Simulation summary

Within r2SCAN meta-GGA, WCo2 (Fd-3m) is found to have a DOS within ~0.4 eV of EF of 1.060 states/eV per atom, a spin polarization near EF of -29.06 % and a largest atomic spin magnetic moment of 1.877 μ_B.

Within DFT (PBEsol), Ag_Mg (next to 6 Mg and 8 Y) in Mg3Y4Ga (P4/mmm) (1-in-12 replacement) is found to have a substitution energy E_sub of -0.28 eV.